Simulation summary

Q: What does r2SCAN+rVV10 give for the reaction H2O(g) → O(surface) + H2(g) on initially bare Au(111), after adsorbing 4.6 O per nm² (0.87 nm² cell) (remark: this method missed its lab check; a rebuilt layer, which a real surface needn't reach)?
A: The mean differential reaction energy over the range from zero to this coverage is 2.34 eV.

Q: What does rev-vdW-DF2//r2SCAN+rVV10 give for the reaction Cl(g) → Cl(surface) on Cl-adsorbed β-Si3N4(0001) (rearranged, initially bare, 9.3 atoms/nm²) (surface unit cell of 1.50 nm²) (remark: not checked against measurements; a rebuilt layer, which a real surface needn't reach; its edge-sharing tetrahedra may be unusually reactive)?
A: The mean differential reaction energy over the range from zero to this coverage is -3.01 eV.

Task: estimate the rev-vdW-DF2//r2SCAN+rVV10 result for the reaction HBr(g) → HBr(surface, split or whole) on initially clean rutile SnO2(110) with 2.3 adsorbed HBr molecules per nm² (surface unit cell of 1.29 nm²) (remark: not checked against measurements; sensitive to the slab's thickness).
Answer: mean differential reaction energy over the range from zero to this coverage -2.24 eV and mean energy of reaction for raising the coverage from 1.6 per nm² to this value -2.16 eV

Task: estimate the r2SCAN+rVV10 result for the reaction 1/2 S2(g) → S(surface) on bare buckled-dimer Ge(100), p(2×2) cell, following sulfur adsorption to 1.6 × 10¹⁴ cm⁻² (surface unit cell of 1.28 nm²) (remark: this method missed its lab check on metals; a rebuilt layer, which a real surface needn't reach).
Answer: mean differential reaction energy over the range from zero to this coverage -1.73 eV and mean energy of reaction for raising the coverage from 0.8 per nm² to this value -1.82 eV

Task: estimate the HSE06//r2SCAN+rVV10 result for the reaction OH(surface) + 1/2 Cl2(g) → Cl(surface) + 1/2 O2(g) + 1/2 H2(g) on OH-covered m-ZrO2(001) with 7.5 nm⁻² bridge-bonded OH, after one-for-one Cl-for-OH exchange of 5.6 OH nm⁻² (surface unit cell of 1.07 nm²) (remark: not checked against measurements).
Answer: mean differential reaction energy over the range from zero to this coverage 1.71 eV

Task: estimate the HSE06//r2SCAN+rVV10 result for the reaction O(surface) + H2S(g) → S(surface) + H2O(g) on initially bare amorphous Al2O3, after replacing 0.9 O per nm² by S (1.11 nm² cell) (remark: not checked against measurements; one patch of a glass that a learned potential made).
Answer: mean differential reaction energy over the range from zero to this coverage 0.10 eV

Q: What does RPBE//r2SCAN+rVV10 give for the reaction 1/2 S2(g) → S(surface) on initially bare Ru(10-10), after adsorbing 8.7 S per nm² (0.92 nm² cell) (remark: r2SCAN+rVV10 missed its lab check; r2SCAN+rVV10's magnetism here may be an artefact)?
A: The mean differential reaction energy over the range from zero to this coverage is -2.69 eV and the mean energy of reaction for raising the coverage from 6.5 per nm² to this value is -2.37 eV.

Q: What does r2SCAN+rVV10 give for the reaction HCl(g) → Cl(surface) + 1/2 H2(g) on initially bare Ta(110), after adsorbing 19.6 Cl per nm² (0.92 nm² cell) (remark: this method missed its lab check; a rebuilt layer, which a real surface needn't reach)?
A: The mean differential reaction energy over the range from zero to this coverage is -1.37 eV.

Task: estimate the r2SCAN+rVV10 result for the reaction O(g) → O(surface) on O-adsorbed Rh(111) (θ = 5.4 O/nm², initially adsorbate-free surface) (surface unit cell of 0.75 nm²) (remark: this method missed its lab check; r2SCAN+rVV10's magnetism here may be an artefact).
Answer: mean differential reaction energy over the range from zero to this coverage -4.99 eV

Q: What does rev-vdW-DF2//r2SCAN+rVV10 give for the reaction HF(g) → HF(surface, split or whole) on diamond(100)-2×1 with two H per dimer (one per atom) and an adsorbed HF coverage of 2.0 nm⁻² (surface unit cell of 1.01 nm²) (remark: r2SCAN+rVV10 missed its lab check on metals; a rebuilt layer, which a real surface needn't reach)?
A: The mean differential reaction energy over the range from zero to this coverage is 0.39 eV and the mean energy of reaction for raising the coverage from 1.0 per nm² to this value is -0.35 eV.

Task: estimate the r2SCAN+rVV10 result for the reaction Cl(g) → Cl(surface) on Cl adsorbed on clean GaN(10-10), coverage 2.0 nm⁻² (surface unit cell of 0.99 nm²) (remark: not checked against measurements).
Answer: mean differential reaction energy over the range from zero to this coverage -3.06 eV

Q: What does rev-vdW-DF2//r2SCAN+rVV10 give for the reaction 1/2 F2(g) → F(surface) on F-adsorbed Ag(100) (θ = 12.0 F/nm², initially adsorbate-free surface) (surface unit cell of 1.33 nm²) (remark: r2SCAN+rVV10 missed its lab check; a rebuilt layer, which a real surface needn't reach)?
A: The mean differential reaction energy over the range from zero to this coverage is -2.35 eV and the mean energy of reaction for raising the coverage from 9.0 per nm² to this value is -2.06 eV.

Task: estimate the r2SCAN+rVV10 result for the reaction O(g) → O(surface) on O adsorbed on clean InP(110), coverage 24.5 nm⁻² (surface unit cell of 1.47 nm²) (remark: this method missed its lab check on metals; a rebuilt layer, which a real surface needn't reach).
Answer: mean differential reaction energy over the range from zero to this coverage -5.94 eV

Task: estimate the r2SCAN+rVV10 result for the reaction O(surface) + H2S(g) → S(surface) + H2O(g) on initially bare α-quartz SiO2(0001), closed by siloxane bridges, after replacing 7.0 O per nm² by S (1.44 nm² cell) (remark: not checked against measurements).
Answer: mean differential reaction energy over the range from zero to this coverage 1.32 eV and mean energy of reaction for raising the coverage from 4.9 per nm² to this value 1.26 eV

Task: estimate the r2SCAN+rVV10 result for the reaction HI(g) → I(surface) + 1/2 H2(g) on initially bare 4H-SiC(11-20) slab + 7.5 I nm⁻² (surface unit cell of 1.07 nm²) (remark: this method missed its lab check on metals).
Answer: mean differential reaction energy over the range from zero to this coverage -1.13 eV

Q: What does RPBE//r2SCAN+rVV10 give for the reaction OH(surface) + HF(g) → F(surface) + H2O(g) on reconstructed hydroxylated tetragonal SrTiO3(001) with SrO termination, μ2-OH bridging two Sr plus lattice OH, after substitution of 6.6 OH/nm² by F (surface unit cell of 1.21 nm²) (remark: not checked against measurements)?
A: The mean differential reaction energy over the range from zero to this coverage is -0.74 eV and the mean energy of reaction for raising the coverage from 5.0 per nm² to this value is -0.69 eV.

Q: What does HSE06//r2SCAN+rVV10 give for the reaction N(surface) + 3/2 F2(g) → 3 F(surface) + 1/2 N2(g) on AlN(0001) carrying 0.75 F per outermost Al atom, with 2.0 N/nm² each replaced by 3 F (surface unit cell of 1.00 nm²) (remark: not checked against measurements; a rebuilt layer, which a real surface needn't reach; the polar slab has an unscreened field)?
A: The mean differential reaction energy over the range from zero to this coverage is -11.73 eV.

Q: What does HSE06//r2SCAN+rVV10 give for the reaction 1/2 I2(g) → I(surface) on I/Si(111), coverage 11.7 I nm⁻², adsorbed on the clean 2×2 adatom/rest-atom reconstruction (surface unit cell of 1.53 nm²) (remark: r2SCAN+rVV10 missed its lab check on metals; a rebuilt layer, which a real surface needn't reach)?
A: The mean differential reaction energy over the range from zero to this coverage is -0.90 eV and the mean energy of reaction for raising the coverage from 10.4 per nm² to this value is 0.27 eV.

Q: What does RPBE//r2SCAN+rVV10 give for the reaction H2S(g) → S(surface) + H2(g) on S-adsorbed W(110) (θ = 14.2 S/nm², initially adsorbate-free surface) (surface unit cell of 0.85 nm²) (remark: r2SCAN+rVV10 missed its lab check; a rebuilt layer, which a real surface needn't reach)?
A: The mean differential reaction energy over the range from zero to this coverage is -1.28 eV.

Task: estimate the rev-vdW-DF2//r2SCAN+rVV10 result for the reaction 1/2 N2(g) → N(surface) on rearranged form of bare C54-TiSi2(001), after adsorbing 0.6 N per nm² (surface unit cell of 1.57 nm²) (remark: not checked against measurements; a rebuilt layer, which a real surface needn't reach).
Answer: mean differential reaction energy over the range from zero to this coverage -1.48 eV

Task: estimate the r2SCAN+rVV10 result for the reaction H2O(g) → O(surface) + H2(g) on O-adsorbed Nb(110) (θ = 26.1 O/nm², initially adsorbate-free surface) (surface unit cell of 0.92 nm²) (remark: this method missed its lab check; a rebuilt layer, which a real surface needn't reach).
Answer: mean differential reaction energy over the range from zero to this coverage -2.20 eV

Q: What does r2SCAN+rVV10 give for the reaction H(g) → H(surface) on H adsorbed on clean GaAs(110), coverage 11.8 nm⁻² (surface unit cell of 1.35 nm²) (remark: this method missed its lab check on metals; a rebuilt layer, which a real surface needn't reach)?
A: The mean differential reaction energy over the range from zero to this coverage is -2.37 eV.

Task: estimate the r2SCAN+rVV10 result for the reaction HF(g) → HF(surface, split or whole) on HF-dosed m-WO3(001), initially clean, at an uptake of 0.9 HF nm⁻² (surface unit cell of 1.08 nm²) (remark: not checked against measurements).
Answer: mean differential reaction energy over the range from zero to this coverage -0.87 eV

Task: estimate the rev-vdW-DF2//r2SCAN+rVV10 result for the reaction O(g) → O(surface) on O-adsorbed Ir(111) (θ = 23.6 O/nm², initially adsorbate-free surface) (surface unit cell of 0.76 nm²) (remark: r2SCAN+rVV10 missed its lab check; a rebuilt layer, which a real surface needn't reach; r2SCAN+rVV10's magnetism here may be an artefact).
Answer: mean differential reaction energy over the range from zero to this coverage -4.20 eV

Task: estimate the rev-vdW-DF2//r2SCAN+rVV10 result for the reaction HCl(g) → HCl(surface, split or whole) on clean (111) surface of Cu2O following HCl adsorption to a coverage of 7.3 molecules/nm² (surface unit cell of 1.24 nm²) (remark: not checked against measurements; a rebuilt layer, which a real surface needn't reach).
Answer: mean differential reaction energy over the range from zero to this coverage -1.39 eV and mean energy of reaction for raising the coverage from 4.8 per nm² to this value -0.89 eV

Q: What does r2SCAN+rVV10 give for the reaction O(g) → O(surface) on TaN(100) slab (cubic polymorph), initially bare, with O surface coverage of 5.2 atoms per square nanometre (surface unit cell of 0.77 nm²) (remark: not checked against measurements; a rebuilt layer, which a real surface needn't reach; the starting surface has a lower form)?
A: The mean differential reaction energy over the range from zero to this coverage is -7.21 eV.

Q: What does r2SCAN+rVV10 give for the reaction 1/2 Cl2(g) → Cl(surface) on Cl-adsorbed Pd(100) (θ = 13.2 Cl/nm², initially adsorbate-free surface) (surface unit cell of 1.21 nm²) (remark: this method missed its lab check; a rebuilt layer, which a real surface needn't reach; its electronic state is in doubt; r2SCAN+rVV10's magnetism here may be an artefact)?
A: The mean differential reaction energy over the range from zero to this coverage is -1.48 eV and the mean energy of reaction for raising the coverage from 9.9 per nm² to this value is -0.89 eV.

Task: estimate the rev-vdW-DF2//r2SCAN+rVV10 result for the reaction HI(g) → I(surface) + 1/2 H2(g) on I adsorbed on clean TiN(100), coverage 11.2 nm⁻² (surface unit cell of 0.71 nm²) (remark: not checked against measurements; a rebuilt layer, which a real surface needn't reach).
Answer: mean differential reaction energy over the range from zero to this coverage -0.83 eV

Q: What does RPBE//r2SCAN+rVV10 give for the reaction Cl(g) → Cl(surface) on Cl adsorbed on clean In0.5Ga0.5As(110), coverage 12.3 nm⁻² (surface unit cell of 1.46 nm²) (remark: r2SCAN+rVV10 missed its lab check on metals; a rebuilt layer, which a real surface needn't reach; the alloy is an ordered stand-in)?
A: The mean differential reaction energy over the range from zero to this coverage is -2.59 eV.

Q: What does RPBE//r2SCAN+rVV10 give for the reaction HCl(g) → HCl(surface, split or whole) on HCl-adsorbed anatase TiO2(001) (7.0 HCl/nm², initially bare) (surface unit cell of 1.28 nm²) (remark: not checked against measurements; a rebuilt layer, which a real surface needn't reach; the starting surface has a lower form)?
A: The mean differential reaction energy over the range from zero to this coverage is -0.64 eV and the mean energy of reaction for raising the coverage from 5.5 per nm² to this value is -0.06 eV.